First-principles data

willemite-II Si3N4 [I-43d] was studied in DFT (LDA) (remark: doubtful: it includes the strain energy of another functional's geometry), where its structural energy difference relative to the P63/m form equals 79.61 meV atom⁻¹.